Within optB88-vdW//PBE0-D3(BJ), the gas-phase reaction Pt(CH2CHCH2)2 → Pt(CH2CHCH2) + CH2CHCH2 (remark: not checked against measurements) is found to have an enthalpy of reaction at 298 K of 359.5 kJ mol⁻¹.
the gas-phase reaction Ir(C5Me5)(cod) + H2 → IrH(cod) + C5Me5H (cod: 1,5-cyclooctadiene) was studied in r2SCAN-D4//PBE0-D3(BJ) (remark: not checked against measurements), where its enthalpy of reaction at 298 K equals 237.9 kJ mol⁻¹.
Within PW6B95-D3(BJ)//ωB97X-D3(BJ), the gas-phase abstraction Ru(C2H5)Cp(CO)2 + OH → Ru(C2H4)Cp(CO)2 + H2O (remark: the same calculation in ωB97M-V missed its lab check on transition metals' reaction enthalpies) is found to have a ΔH_rxn at 298 K of -114.6 kJ mol⁻¹.
Within r2SCAN-D4//PBE0-D3(BJ), the gas-phase reaction VI4 + NH3 → VI3(NH2) + HI (remark: not checked against measurements) is found to have an enthalpy of reaction at 298 K of 41.2 kJ mol⁻¹.